According to r2SCAN, Y5Si2B8 in P4/mbm has a formation energy of -0.75 eV atom⁻¹.
At the r2SCAN level, Ti12MoSn3 in Pmmm shows a formation energy of -0.25 eV atom⁻¹.
According to r2SCAN+rVV10, Sr14Sn3P12 in R3 has a formation energy of -1.18 eV atom⁻¹.
According to r2SCAN, Ca3Zn3Al2 in Pnma has a formation energy of -0.29 eV atom⁻¹.
According to r2SCAN+U, CdInPuCl6 in P-31c has a formation energy of -1.73 eV atom⁻¹.
According to r2SCAN, Y3ZnGa3Ge2 in P-62m has a formation energy of -0.68 eV atom⁻¹.
When SnS2 (berndtite, P-3m1) is measured, the formation enthalpy is -153.6 kJ/mol (298 K). At the r2SCAN+rVV10 level, tin(IV) sulfide in I-42d shows a formation energy of -0.41 eV atom⁻¹.
According to r2SCAN, Ta2CoB2 in P4/mbm has a formation energy of -0.70 eV atom⁻¹.
According to r2SCAN+rVV10, C10H15ClN4O4 in P21 has a formation energy of -0.22 eV atom⁻¹.
At the r2SCAN level, Cu2In2Hf3Se8 in C2/m shows a formation energy of -1.06 eV atom⁻¹.
At the r2SCAN level, GdLuS3 in Cmcm shows a formation energy of -2.34 eV atom⁻¹.
According to r2SCAN+U, Ba2CaCr2O6 in I4/mmm has a formation energy of -2.74 eV atom⁻¹.
According to r2SCAN, NaPdUSe3 in Cmcm has a formation energy of -1.22 eV atom⁻¹.
According to r2SCAN, Fe7ZnAl4 in P-3m1 has a formation energy of -0.15 eV atom⁻¹.
According to r2SCAN, Ti3PdAl2 in Cmmm has a formation energy of -0.52 eV atom⁻¹.
At the r2SCAN+U+rVV10 level, RbKMnCl6 in P312 shows a formation energy of -1.53 eV atom⁻¹.